Relaxed structures from a DFT study of the Ga vacancy at the P core of the 30° Shockley partial in GaP (F-43m)

They can include metastable forms and reference structures, such as a clean host or a free molecule. Learned potentials proposed many of the starting structures, and made any amorphous part.

The defect in the dipole's cell (Ga287P288, charge -1), relaxed in r2SCAN:
575
Lattice="20.6184 -18.908 0.9328 19.5518 18.908 -0.8187 0 0 15.4207" pbc="T T T"
P 12.015 9.053 -0.342
Ga 27.616 9.82 -0.281
P 16.52 5.894 -0.173
Ga 25.434 6.664 -0.196
P 18.737 9.032 -0.153
P 25.405 9.019 -0.201
Ga 14.259 9.828 -0.22
P 14.293 12.195 -0.194
P 21.055 2.739 -0.065
Ga 16.569 3.534 -0.108
Ga 23.275 3.524 -0.09
P 23.214 5.881 -0.143
Ga 18.753 6.671 -0.142
Ga 20.967 9.813 -0.148
P 20.98 12.176 -0.112
Ga 16.537 12.974 -0.12
Ga 23.206 12.957 -0.139
P 23.252 15.321 -0.063
Ga 21.157 0.381 0.044
P 16.612 15.335 -0.035
Ga 18.859 16.132 -0.006
Ga 14.527 0.4 0.075
Ga 25.821 -2.745 0.23
P 12.33 -0.428 0.16
Ga 12.446 -2.797 0.26
P 28.169 -6.661 0.389
Ga 10.295 -6.05 0.436
P 10.302 -3.73 0.416
P 30.43 -3.441 0.39
Ga 30.41 -5.828 0.482
P 8.057 -6.75 0.563
Ga 5.938 -2.854 0.65
Ga 32.703 -2.697 0.83
P 6.373 -0.521 0.81
P 39.686 -0.41 1.082
Ga 4.055 0.413 1.095
Ga 37.476 0.399 1.127
P 32.882 -0.352 1.234
P 4.166 2.766 1.204
P 8.767 -0.617 1.274
P 6.416 5.875 1.344
Ga 6.462 3.475 1.381
Ga 33.173 3.602 1.443
P 33.204 5.952 1.475
Ga 8.644 6.679 1.514
P 10.902 2.756 1.646
P 30.959 2.883 1.609
Ga 28.757 6.723 1.608
P 28.739 9.068 1.627
Ga 10.896 9.873 1.561
Ga 13.161 3.525 1.737
P 13.143 5.894 1.662
P 26.556 5.896 1.723
Ga 15.383 6.674 1.739
P 15.382 9.04 1.72
Ga 24.292 9.798 1.738
P 17.7 2.745 1.841
P 24.398 2.744 1.84
Ga 26.61 3.535 1.777
P 19.872 5.882 1.794
Ga 22.097 6.662 1.785
P 22.071 9.019 1.776
Ga 17.619 9.82 1.772
P 24.284 12.149 1.773
P 17.644 12.183 1.808
Ga 19.877 12.97 1.827
P 28.888 -0.388 1.882
Ga 11.022 0.435 1.949
Ga 24.522 0.386 1.936
Ga 19.928 3.525 1.85
P 19.944 15.331 1.909
Ga 22.18 16.13 1.903
P 15.599 -0.399 2.025
P 22.307 -0.404 1.971
Ga 17.82 0.391 1.985
P 18.038 -16.141 2.127
Ga 20.269 -15.352 2.106
P 20.22 -3.544 2.103
Ga 15.745 -2.757 2.121
Ga 22.446 -2.761 2.108
P 20.313 -12.988 2.172
Ga 15.869 -12.183 2.223
Ga 22.55 -12.209 2.195
P 15.866 -9.825 2.24
P 22.558 -9.841 2.209
Ga 18.089 -9.045 2.203
P 18.06 -6.685 2.181
P 24.777 -6.687 2.222
Ga 13.594 -5.913 2.249
Ga 20.285 -5.904 2.171
P 13.537 -3.552 2.201
P 26.971 -3.53 2.199
Ga 9.065 -2.862 2.226
Ga 29.206 -2.706 2.241
Ga 30.947 0.625 2.241
Ga 24.793 -9.052 2.254
Ga 27.014 -5.892 2.291
P 29.284 -9.847 2.394
Ga 11.41 -9.071 2.362
P 11.388 -6.72 2.381
P 31.538 -6.654 2.444
Ga 6.942 -5.978 2.511
P 6.911 -3.643 2.601
Ga 33.792 -5.903 2.655
P 33.85 -3.541 2.739
Ga 36.119 -2.772 2.832
P 2.823 -0.419 2.906
Ga 0.611 0.402 2.919
P 36.36 -0.414 3.033
Ga 34.163 0.364 3.129
P 7.541 2.557 3.262
P 34.262 2.755 3.326
Ga 32.097 6.721 3.421
Ga 9.656 3.511 3.506
Ga 29.888 3.692 3.547
P 9.788 5.893 3.472
P 29.859 6.014 3.536
P 12.024 9.07 3.516
Ga 12.011 6.693 3.568
Ga 14.262 9.842 3.636
Ga 27.628 9.826 3.574
P 14.311 2.747 3.7
P 27.726 2.755 3.697
Ga 16.556 3.524 3.747
P 16.512 5.885 3.683
P 23.222 5.885 3.71
Ga 18.747 6.666 3.714
Ga 25.441 6.674 3.657
P 18.734 9.027 3.702
P 25.412 9.03 3.654
Ga 20.962 9.813 3.708
P 14.287 12.208 3.663
P 20.977 12.173 3.744
Ga 16.53 12.979 3.738
Ga 23.201 12.969 3.718
Ga 27.799 0.373 3.825
P 21.061 2.741 3.785
Ga 23.278 3.526 3.762
P 16.591 15.34 3.828
P 23.257 15.323 3.803
Ga 18.834 16.136 3.848
P 18.975 -0.402 3.901
P 25.599 -0.403 3.902
Ga 14.37 0.395 3.891
Ga 21.187 0.385 3.887
P 21.374 -16.14 4.024
P 16.879 -3.546 4.042
Ga 19.094 -2.76 4.018
P 12.083 -0.402 3.966
Ga 23.629 -15.368 4.066
Ga 16.921 -15.35 4.069
P 16.971 -12.984 4.133
P 23.667 -12.994 4.119
Ga 19.196 -12.199 4.105
P 19.203 -9.834 4.127
Ga 21.433 -9.052 4.13
P 21.408 -6.689 4.107
Ga 16.942 -5.905 4.108
Ga 23.641 -5.907 4.134
P 23.581 -3.547 4.059
Ga 12.375 -2.753 4.099
Ga 25.812 -2.753 4.093
Ga 25.913 -12.204 4.183
P 25.922 -9.83 4.193
Ga 14.755 -9.048 4.177
P 14.726 -6.693 4.159
P 28.173 -6.655 4.245
P 30.445 -3.436 4.241
P 12.542 -9.844 4.256
Ga 28.163 -9.035 4.297
Ga 10.232 -5.875 4.284
Ga 30.416 -5.824 4.335
P 10.157 -3.476 4.255
P 8.051 -6.732 4.42
P 6.214 -0.343 4.509
Ga 5.894 -2.661 4.582
Ga 32.739 -2.728 4.672
Ga 31.015 0.621 4.723
Ga 4.027 0.367 4.834
P 39.62 -0.403 4.932
Ga 37.414 0.399 5.002
P 4.132 2.757 5.045
Ga 6.412 3.556 5.036
P 33.07 -0.408 5.077
P 6.398 5.926 5.195
Ga 33.194 3.606 5.275
P 33.213 5.954 5.327
P 30.994 2.867 5.424
Ga 8.639 6.69 5.355
Ga 10.895 9.877 5.417
P 10.92 2.701 5.494
P 13.144 5.887 5.52
Ga 28.754 6.729 5.488
P 28.74 9.071 5.489
Ga 13.157 3.515 5.602
Ga 26.603 3.539 5.613
P 19.875 5.884 5.646
P 26.553 5.899 5.578
Ga 15.382 6.671 5.597
Ga 22.101 6.664 5.637
P 15.38 9.037 5.573
P 22.073 9.021 5.63
Ga 17.617 9.817 5.627
Ga 24.295 9.802 5.593
P 24.286 12.154 5.629
P 29.063 -0.338 5.727
P 17.707 2.746 5.687
P 24.392 2.744 5.696
Ga 19.933 3.525 5.701
P 17.639 12.179 5.66
Ga 19.869 12.969 5.678
Ga 22.147 16.141 5.734
P 15.61 -0.4 5.793
P 22.286 -0.406 5.839
Ga 17.828 0.389 5.793
Ga 24.493 0.386 5.816
P 19.923 15.329 5.759
Ga 15.744 -2.756 5.95
P 18.016 -16.139 5.984
Ga 20.248 -15.347 5.956
P 20.306 -12.982 6.026
Ga 22.543 -12.198 6.04
P 18.059 -6.685 6.039
Ga 20.284 -5.904 6.027
P 13.538 -3.555 6.003
P 20.217 -3.545 5.96
Ga 22.441 -2.762 5.965
Ga 11.108 0.385 6.013
Ga 15.875 -12.18 6.074
P 15.869 -9.824 6.096
P 22.556 -9.831 6.062
Ga 18.091 -9.044 6.058
Ga 24.794 -9.044 6.108
P 24.784 -6.677 6.077
Ga 13.597 -5.915 6.081
Ga 27.024 -5.878 6.146
P 26.993 -3.511 6.052
Ga 29.235 -2.674 6.089
Ga 11.412 -9.073 6.178
P 11.39 -6.721 6.157
P 29.283 -9.838 6.254
P 31.535 -6.65 6.303
Ga 9.13 -2.866 6.334
Ga 6.941 -5.962 6.367
P 6.933 -3.621 6.439
Ga 33.787 -5.9 6.521
P 33.836 -3.537 6.618
Ga 7.005 0.384 6.597
Ga 36.1 -2.76 6.698
P 2.75 -0.4 6.689
Ga 0.567 0.407 6.749
P 36.289 -0.397 6.928
P 9.108 -0.582 7.033
Ga 34.076 0.423 7.05
P 7.449 2.723 7.028
P 34.247 2.788 7.193
Ga 9.726 3.46 7.343
P 9.758 5.853 7.319
Ga 32.093 6.721 7.271
Ga 29.898 3.583 7.383
P 29.877 5.94 7.381
Ga 11.996 6.671 7.418
P 12.012 9.053 7.37
Ga 27.618 9.823 7.426
P 27.709 2.77 7.543
P 16.527 5.898 7.537
Ga 25.436 6.665 7.513
P 25.408 9.02 7.508
Ga 14.256 9.828 7.49
P 14.287 12.194 7.517
Ga 27.875 0.418 7.621
P 14.359 2.748 7.55
P 21.056 2.74 7.642
Ga 16.581 3.541 7.599
Ga 23.276 3.525 7.618
P 23.216 5.883 7.566
Ga 18.757 6.674 7.568
P 18.737 9.032 7.557
Ga 20.964 9.813 7.562
P 20.968 12.172 7.597
Ga 16.529 12.973 7.59
Ga 23.189 12.96 7.567
P 23.212 15.316 7.643
P 25.656 -0.391 7.731
Ga 14.594 0.401 7.743
Ga 21.156 0.381 7.747
P 16.595 15.334 7.677
Ga 18.835 16.136 7.703
P 12.44 -0.435 7.804
P 18.936 -0.4 7.756
P 21.354 -16.134 7.872
Ga 16.916 -15.344 7.931
Ga 23.603 -15.344 7.875
P 16.864 -3.541 7.891
P 23.587 -3.539 7.912
Ga 19.082 -2.757 7.871
Ga 25.821 -2.744 7.941
P 16.969 -12.979 7.991
P 23.652 -12.978 7.971
Ga 19.194 -12.195 7.961
Ga 25.895 -12.192 8.034
P 19.203 -9.831 7.984
Ga 14.747 -9.049 8.03
Ga 21.433 -9.048 7.986
P 14.714 -6.689 8.01
P 21.411 -6.685 7.963
Ga 16.933 -5.902 7.961
Ga 23.643 -5.9 7.988
Ga 12.472 -2.799 7.957
P 12.527 -9.831 8.103
P 25.916 -9.822 8.054
P 28.169 -6.654 8.104
Ga 10.306 -6.058 8.134
P 10.331 -3.745 8.113
P 30.433 -3.438 8.103
Ga 28.159 -9.033 8.154
Ga 30.411 -5.824 8.195
P 8.064 -6.746 8.263
Ga 5.862 -2.781 8.384
Ga 32.707 -2.695 8.543
P 5.903 -0.408 8.515
Ga 3.76 0.417 8.665
P 39.64 -0.404 8.79
Ga 37.445 0.399 8.843
P 4.064 2.771 8.887
Ga 6.337 3.54 8.933
P 32.896 -0.351 8.951
P 6.384 5.909 9.044
Ga 33.175 3.601 9.154
P 33.205 5.952 9.185
Ga 8.636 6.668 9.211
P 9.201 -0.604 9.294
P 10.976 2.704 9.329
P 30.962 2.881 9.321
Ga 28.759 6.716 9.315
P 28.744 9.058 9.328
Ga 10.892 9.868 9.272
Ga 13.199 3.533 9.44
P 13.155 5.897 9.369
P 26.556 5.893 9.432
Ga 15.392 6.68 9.449
P 15.383 9.043 9.43
Ga 24.298 9.804 9.445
P 17.712 2.747 9.549
Ga 26.609 3.532 9.487
P 19.877 5.886 9.504
Ga 22.102 6.666 9.495
P 22.076 9.024 9.485
Ga 17.619 9.821 9.482
P 17.638 12.183 9.519
P 24.294 12.16 9.473
Ga 19.869 12.968 9.535
P 28.893 -0.386 9.593
Ga 24.517 0.385 9.647
P 24.396 2.743 9.55
Ga 19.935 3.528 9.56
P 19.921 15.329 9.62
Ga 22.147 16.128 9.598
P 15.634 -0.399 9.721
P 22.299 -0.403 9.682
Ga 11.288 0.378 9.665
Ga 17.842 0.391 9.691
P 18.02 -16.139 9.838
Ga 20.246 -15.342 9.809
P 20.215 -3.542 9.812
Ga 15.765 -2.758 9.824
Ga 22.442 -2.76 9.818
P 20.302 -12.98 9.884
Ga 15.87 -12.183 9.934
Ga 22.535 -12.195 9.897
P 22.551 -9.831 9.921
Ga 18.088 -9.044 9.914
P 18.057 -6.683 9.891
P 24.774 -6.68 9.936
Ga 20.282 -5.903 9.881
P 13.565 -3.565 9.897
P 26.97 -3.527 9.911
P 15.866 -9.824 9.951
Ga 24.786 -9.043 9.967
Ga 13.608 -5.924 9.952
Ga 27.012 -5.888 10.004
Ga 9.18 -2.897 9.966
Ga 29.206 -2.704 9.952
Ga 30.955 0.623 9.955
P 29.279 -9.855 10.107
Ga 11.42 -9.091 10.062
P 11.407 -6.747 10.071
P 31.536 -6.658 10.157
Ga 6.956 -5.971 10.205
P 6.972 -3.622 10.249
Ga 7.213 0.4 10.294
Ga 33.79 -5.905 10.368
P 33.85 -3.542 10.454
Ga 36.119 -2.772 10.55
P 2.725 -0.412 10.598
Ga 0.541 0.404 10.644
P 36.371 -0.414 10.769
Ga 34.172 0.364 10.856
P 7.5 2.711 10.858
P 34.262 2.756 11.043
Ga 32.099 6.719 11.133
Ga 9.774 3.448 11.185
P 9.772 5.842 11.171
P 29.859 6.013 11.247
P 12.015 9.051 11.225
Ga 29.889 3.69 11.258
Ga 12.007 6.669 11.271
Ga 14.257 9.833 11.346
Ga 27.632 9.81 11.273
P 14.34 2.745 11.409
P 27.726 2.755 11.408
P 16.521 5.89 11.392
P 23.221 5.884 11.42
Ga 18.753 6.67 11.424
Ga 25.441 6.671 11.365
P 18.738 9.031 11.411
P 25.413 9.026 11.361
Ga 20.966 9.814 11.417
P 14.285 12.202 11.376
P 20.981 12.176 11.45
Ga 23.206 12.96 11.419
Ga 27.798 0.373 11.535
P 21.06 2.741 11.498
Ga 16.574 3.53 11.457
Ga 23.277 3.525 11.473
Ga 16.53 12.977 11.451
P 16.596 15.339 11.545
P 23.261 15.323 11.488
P 18.969 -0.401 11.625
P 25.597 -0.402 11.613
Ga 14.464 0.392 11.62
Ga 21.182 0.384 11.604
Ga 18.842 16.137 11.569
P 21.343 -16.137 11.733
Ga 23.585 -15.34 11.749
Ga 19.095 -2.758 11.733
P 12.236 -0.426 11.695
Ga 16.921 -15.349 11.787
P 16.97 -12.983 11.849
P 23.647 -12.978 11.831
Ga 19.195 -12.199 11.823
P 19.2 -9.834 11.842
Ga 21.43 -9.052 11.847
P 21.405 -6.689 11.821
Ga 16.942 -5.903 11.822
Ga 23.637 -5.905 11.848
P 16.88 -3.544 11.759
P 23.577 -3.546 11.771
Ga 12.439 -2.78 11.812
Ga 25.809 -2.752 11.804
Ga 25.891 -12.198 11.893
P 25.917 -9.827 11.906
Ga 14.755 -9.049 11.89
P 14.726 -6.692 11.875
P 12.543 -9.846 11.97
Ga 28.16 -9.038 12.007
P 28.171 -6.658 11.956
Ga 10.267 -5.942 11.983
Ga 30.414 -5.826 12.047
P 10.239 -3.567 11.951
P 30.445 -3.438 11.953
P 8.066 -6.752 12.108
Ga 5.936 -2.804 12.219
P 6.153 -0.433 12.256
Ga 32.739 -2.729 12.386
Ga 31.016 0.621 12.438
Ga 3.945 0.398 12.47
P 39.658 -0.406 12.7
Ga 37.438 0.396 12.748
P 4.106 2.759 12.726
P 33.07 -0.409 12.795
Ga 6.365 3.534 12.796
P 6.399 5.903 12.887
Ga 33.194 3.608 12.991
P 33.211 5.956 13.043
P 30.994 2.868 13.137
Ga 8.645 6.671 13.062
Ga 10.894 9.869 13.126
P 10.938 2.68 13.207
P 13.145 5.883 13.228
Ga 28.753 6.728 13.198
P 28.738 9.071 13.199
Ga 13.178 3.513 13.302
Ga 26.601 3.539 13.324
P 26.552 5.899 13.288
Ga 15.385 6.672 13.304
Ga 22.1 6.661 13.348
P 15.383 9.038 13.283
P 22.071 9.017 13.339
Ga 17.622 9.82 13.336
Ga 24.293 9.792 13.301
P 24.285 12.144 13.333
P 29.062 -0.339 13.437
P 17.706 2.745 13.405
P 24.391 2.744 13.407
Ga 19.933 3.524 13.415
P 19.874 5.882 13.358
P 17.651 12.184 13.371
Ga 19.885 12.974 13.389
Ga 22.2 16.138 13.449
Ga 17.828 0.389 13.531
Ga 24.491 0.386 13.527
P 19.96 15.34 13.47
P 15.608 -0.4 13.557
P 22.284 -0.406 13.554
P 18.024 -16.141 13.703
Ga 20.256 -15.352 13.681
P 20.307 -12.987 13.746
Ga 20.282 -5.904 13.742
P 13.549 -3.558 13.743
P 20.216 -3.544 13.676
Ga 15.754 -2.758 13.676
Ga 22.44 -2.761 13.679
Ga 11.178 0.36 13.67
Ga 15.874 -12.179 13.79
Ga 22.543 -12.204 13.768
P 15.867 -9.822 13.812
P 22.556 -9.837 13.78
Ga 18.089 -9.044 13.774
Ga 24.794 -9.05 13.827
P 18.057 -6.684 13.754
P 24.783 -6.681 13.79
Ga 13.601 -5.92 13.804
P 26.991 -3.513 13.761
Ga 29.233 -2.674 13.799
Ga 11.414 -9.081 13.898
P 11.395 -6.732 13.888
Ga 27.022 -5.88 13.856
P 29.281 -9.854 13.957
P 31.534 -6.657 14.013
Ga 9.165 -2.967 13.964
Ga 6.953 -6.02 14.058
P 6.962 -3.687 14.11
Ga 33.786 -5.903 14.232
Ga 7.122 0.416 14.218
P 33.838 -3.54 14.33
Ga 36.104 -2.763 14.414
P 9.159 -0.669 14.473
P 2.961 -0.412 14.475
Ga 0.692 0.391 14.509
P 36.293 -0.4 14.651
P 7.464 2.723 14.742
Ga 34.078 0.423 14.766
P 34.251 2.788 14.906
Ga 9.738 3.471 15.047
P 9.76 5.859 15.028
Ga 32.089 6.725 14.988
Ga 29.895 3.587 15.094
P 29.874 5.945 15.094
Ga 11.999 6.672 15.128
Ga 27.874 0.419 15.33
P 14.335 2.746 15.271
P 27.707 2.771 15.253
P 25.657 -0.392 15.44
P 18.937 -0.401 15.483
P 21.393 -16.146 15.591
Ga 23.643 -15.372 15.624
Ga 16.922 -15.345 15.647
P 16.864 -3.541 15.616
P 23.588 -3.541 15.622
Ga 19.082 -2.758 15.589
P 16.97 -12.981 15.705
P 23.672 -13.001 15.69
Ga 19.196 -12.198 15.678
P 19.205 -9.834 15.696
Ga 21.435 -9.052 15.701
Ga 14.743 -9.046 15.747
P 14.711 -6.687 15.734
P 21.413 -6.688 15.674
Ga 16.931 -5.902 15.678
Ga 23.644 -5.903 15.699
Ga 25.917 -12.225 15.765
P 12.523 -9.826 15.827
P 25.924 -9.845 15.763
Ga 28.161 -9.041 15.862
